Computed values

Task: estimate the SevenNet-0 (machine-learned potential) result for intermetallic CoPt3Ni3 (Imm2).
Answer: volume 13.2 Å³ per atom

Q: What does EAM (force field) give for intermetallic PtAu (P4/mmm)?
A: The volume is 17.1 Å³ per atom.

Task: estimate the GGA-PBEsol result for intermetallic HfZrAg (I4mm).
Answer: volume 20.3 Å³ per atom

Q: What does GGA-PBEsol give for ScPt2Zn2Ga2 (R-3m)?
A: The volume is 16.0 Å³ per atom.